Formula; Space group; Functional; Remark; Energy of formation [eV per atom]
BiSbS₃; C2/m; PBE+D3; doubtful: it includes the strain energy of another functional's geometry; -0.32
Hf₄CN₃; Cmmm; SevenNet-0 (machine-learned potential); -; -1.64